Computed values

Compound, Case, Theory, Remark, Transition-state energy relative to the gas-phase reactant [eV]
splitting of Al(CH3)3* into Al(CH3)2* and CH3* on the (0001) face of ruthenium with preadsorbed chlorine at 5.9 × 10¹⁴ cm⁻², 1.02 nm² surface supercell, RPBE//rev-vdW-DF2, -, 0.61
reaction Mo(CH2CHCH2)Cp(CO)2* → Mo(CH2CHCH2)(CO)2* + (Cp)* on Mo(321) precovered with 1.8 (Cp) per nm², 1.67 nm² surface supercell, rev-vdW-DF2, "this method missed its lab check on clean surfaces' barriers; the barrier may be far too high, as the path may not begin at the reactant's lowest pose; a lower path, on which other bonds change too, may exist; only an estimate, as no saddle converged", -0.34
splitting of surface-bound CH3CH(CH3)OH into surface-bound CH3C(CH3)OH and one hydrogen adatom on rhodium (111) precovered with methylcyclopentadienyl at an areal density of 1.9 nm⁻², 1.57 nm² surface supercell, RPBE//rev-vdW-DF2, any barrier to entering the layer is left out, 1.42
BH3* → BH2* + H* on acac-precovered Ir(111) (1.9 acac/nm²), "1.61 nm² cell, acac: acetylacetonate", RPBE//rev-vdW-DF2, any barrier to entering the layer is left out; the saddle is mainly another motion than the bond's breaking; further bonds break past the saddle; the top lies below the separated reactants or products, -2.04